HSE06 hybrid DFT gives Ta on the Si site (Ta_Si) in β-Si3N4 (charge 0, spin 1/2, about Cs symmetry, nucleus: N with 2 Si at 1.69 to 1.71 Å and 1 Ta at 1.94 Å, 1.94 Å from the atom with the most spin, mean of 2 alike) a ¹⁴N HFC principal value Aii (lowest in magnitude) of 0.49 MHz, a nitrogen-14 hyperfine interaction tensor eigenvalue with the middle absolute value of -2.35 MHz, a ¹⁴N hyperfine A-tensor eigenvalue with the largest absolute value of -3.48 MHz and a part of the ¹⁴N hyperfine constant a_iso due to core-electron spin polarization of 0.06 MHz.

transition-state theory on r²SCAN+rVV10 gives the reaction O-H* + MoOCl4 → O-MoOCl3* + HCl on amorphous Si2N2O with 1.7 NH2, 3.4 OH and 3.4 NH per nm² (1.18 nm² cell, gas at 10 Pa) (remark: this method missed its lab check on sticking probabilities; its edge-sharing tetrahedra may be unusually reactive; one patch of a glass that a learned potential made; the adsorbed by-product has given its proton to another atom; the slab has a lower form) a lg(k_rev/s⁻¹), T = 250 °C of 8.9.

HSE06 hybrid DFT predicts that B on the Si site (B_Si) in α-quartz SiO2 (P3_221) (charge 0, spin 1/2, about C1 symmetry, nucleus: O with 1 Si at 1.66 Å, with the most spin) has a spin-up minus spin-down p occupation in the atom's PAW sphere of 0.720 electrons.

RPBE predicts that B19 AuCd (remark: not checked against measurements) has a ballistic conductance per unit area across the (111) plane of 0.760 ×10¹⁵ S/m² and an average Sharvin conductance per unit area over all plane orientations of 0.775 ×10¹⁵ S/m².

PBE0-D3(BJ)//ωB97X-D3(BJ) gives dissociative electron ionisation of isolated Zr(NH2)3 (products: Zr(NH2)2, NH2⁺, 2 e⁻) (remark: not checked against measurements; a ground state's spin is unsure) a minimum energy thermochemically required for the reaction at 0 K of 15.54 eV.

r2SCAN meta-GGA predicts that F on O's site in amorphous In-Zn oxide (In:Zn = 1:2) (at an O site originally bonded to Zn at 1.88 Å, Zn at 1.92 Å, Zn at 1.94 Å, Zn at 2.12 Å, Fermi level at the conduction band minimum, against ½F2 and ½O2) (remark: a learned potential made the glass; not checked against measurements; one site in one model; in a larger cell the conduction band may take its electrons) has a charged-state formation energy (q = -1) of 1.24 eV.

ωB97M-V//ωB97X-D3(BJ) predicts that the gas-phase bond fission of AsF2 yielding AsF + F (remark: not checked against measurements) has a dissociation energy at 0 K of 4.58 eV.

DFT (PBEsol) predicts that a 4-atom Ru cluster on clean beta-phase Mo2N(001) (remark: the same calculation in r2SCAN+rVV10 missed its lab check; reactions weren't searched for, so a lower one may exist) has an energy of the surface-bond-breaking configuration relative to the lowest-energy intact configuration of -1.06 eV.

HSE06 hybrid DFT gives V_O with added H near the a-Al2O3/a-InGa3Zn2O8 interface (at a depth of 0.4 Å in amorphous Al2O3 from interface 2) (remark: one site in one model; one charge is only metastable; the passivant doesn't stay bonded at the defect; includes a wider rearrangement of the stack; this method missed its lab check) a (+3/+1) charge transition level above the VBM of amorphous InGa3Zn2O8 of 2.89 eV.

LAK on r²SCAN geometries predicts that an O atom (neighbours Zn at 1.89 Å (which has 4 O), Zn at 1.91 Å (3 O), In at 2.07 Å (5 O); 2.46 Å from the defect) at an O vacancy (charge 0; the missing O was bonded to 1 In, 1 Ga and 1 Zn; nearest metals In at 1.4 Å, Ga at 1.6 Å, Zn at 2.3 Å, Zn at 2.8 Å and Zn at 3.0 Å) in amorphous InGaZnO4 (remark: such values missed their lab check; a learned potential made the glass) has an oxygen-17 quadrupolar coupling C_Q of 3.51 MHz and an asymmetry parameter η of the electric field gradient tensor of 0.35.

r²SCAN+rVV10//rev-vdW-DF2 predicts that *BBB → *B2 + *B on the Al/Sc-terminated Al3Sc(111) facet (remark: the same calculation in rev-vdW-DF2 missed its lab check; the surface itself rearranges) has a forward activation barrier from the adsorbed reactant of 1.01 eV.

DFT-LDA predicts that P42/nmc HfO2 containing 6.25 cation% Sc, compensating O vacancies on 1.56% and further uncompensated O vacancies on 3.12% of the O sites (relaxed lattice parameters and positions (zero stress), one Hf30Sc2O61 SQS, no configurational averaging) (remark: not checked against measurements; the tetragonal cell is distorted, and is tetragonal only on average) has a mean optical dielectric constant of 5.60.

r2SCAN meta-GGA gives LiTi3S6 (P-3m1) (r2SCAN-relaxed structure) (remark: without dispersion, so weakly bound layers or chains may lie too far apart) an average Fermi velocity of 3.30 ×10⁵ m/s.

rev-vdW-DF2 predicts that a parallel bilayer of Bi2Se3 on InSe in AbbA BcAbC stacking (bottom-up stacking notation, uppercase anions, strained into a commensurate 1×1 cell) (remark: not checked against measurements; sensitive to the choice of valence shells) has a vertical separation between the closest atomic planes of neighboring layers of 2.895 angstrom.

r²SCAN-D4/SMD//B3LYP-D4 predicts that F⁻-induced Si–Si bond scission in the silicon model cluster SiH(SiH3)2–SiH3 in water (3 additional explicit water molecules, 1 M etchant, direct pathway without adduct formation) (remark: this method missed its lab check) has an activation free energy at 25 °C (largest rise from the reactants or any earlier minimum) of 127.2 kJ/mol and a decadic logarithm of the Eyring–Polanyi rate per bond in s⁻¹ at 25 °C with etchant at 1 mol dm⁻³ of -9.5.

r²SCAN+rVV10 gives the reaction HCl(g) → Cl(surface) + 1/2 H2(g) on initially unpassivated palladium (110) surface with chlorine adsorbed to an areal density of 14.0 atoms/nm² (lateral cell area of 0.86 nm²) (remark: this method missed its lab check; a rebuilt layer, which a real surface needn't reach; its electronic state is in doubt; r2SCAN+rVV10's magnetism here may be an artefact) an average reaction energy from zero to this coverage of -0.52 eV.

LAK on r²SCAN geometries gives an O atom (bonded to 3 Ga; 3.69 Å from the defect) at interstitial H (charge -1; as H on metal; nearest metals Ga at 1.7 Å, Ga at 1.8 Å, Ga at 2.6 Å, Ga at 3.2 Å and Ga at 3.4 Å) in amorphous Ga2O3 (remark: such values missed their lab check; a learned potential made the glass; usually not the lowest form at this charge) an oxygen-17 quadrupolar coupling C_Q of 4.72 MHz.

PBE0-D3(BJ)//ωB97X-D3(BJ) gives the gas-phase dissociation SiBr(NMe2) → Si(NMe2) + Br (remark: not checked against measurements) a dissociation energy at 0 K of 3.79 eV.

ωB97X-D3(BJ) gives gaseous C5F12⁺ (doublet, cation of: perfluoropentane) a r_min(C–F bond) of 1.300 angstrom, a longest bonded C–F distance of 1.318 angstrom, a C-C bond length (min.) of 1.618 angstrom and a greatest internuclear distance between two C atoms bonded to each other of 1.688 angstrom.

PBE0-D3(BJ)/SMD//B3LYP-D4 gives In–As bond cleavage in In(OH)2(H2O)-AsH2 (a cluster model of InAs) by HBr in aqueous solution (route starting with metal binding of the new group, in 1 M pre-associated etchant with 3 extra explicit solvent waters) (remark: this method missed its lab check; the metal has fewer neighbors than in many solids, so may react far more easily than its film; the metal may hold too few waters; ωB97M-V's barriers on metals are below measured ones) an activation free energy at 25 °C (largest rise from the reactants or any earlier minimum) of 93.8 kJ/mol and a common logarithm of the transition-state theory (TST) rate per bond per second with 1 molar pre-associated etchant at 25 °C of -3.6.

HSE06-D3(BJ)//r²SCAN+rVV10 gives the reaction In* + 3 F* + 2 Si(CH3)3(OCH3)(g) → In vacancy + InF(OCH3)2(g) + 2 SiF(CH3)3(g) at a top In atom (originally bonded to 6 F) on InF3(01-12) (lateral cell area of 1.17 nm²) (remark: r2SCAN+rVV10 missed its lab check on which materials etch) a ΔE_overall per atom removed of 4.44 eV.

HSE06 hybrid DFT predicts that an O vacancy holding one H in amorphous In-Ga-Zn oxide (In:Ga:Zn = 1:4:1) (mean over 6 sites with 1 In + 2 Ga around the site) (remark: a learned potential made the glass; not checked against measurements; leaves out levels buried in the valence band; some of its traps are shallow in r2SCAN, and may ionise in a larger cell) has an occupied Kohn–Sham defect level relative to the CBM, q = -1 of -1.30 eV.

optB88-vdW//rev-vdW-DF2 gives the CH3CNC + O → CH2CNC + OH reaction with all species adsorbed on Ru(10-15) (remark: the same calculation in rev-vdW-DF2 missed its lab check) an activation energy Ea (reference: reactants adsorbed separately) of 1.66 eV.

optB88-vdW//rev-vdW-DF2 predicts that the reaction 4 RhAl(s) + [Al(N(CH3)2)3]2(g) → 6 AlN(s) + 4 Rh(s) + 3 C(s) + 9 CH4(g) (remark: this method missed its lab check, putting depositions too far uphill) has a reaction energy (electronic) of -11.02 eV, a ΔrG at 200 °C, pi = 1 bar for every gas of -16.42 eV, a ΔrG at 300 °C, pi = 1 bar for every gas of -17.38 eV and a ΔrG at 400 °C, pi = 1 bar for every gas of -18.31 eV.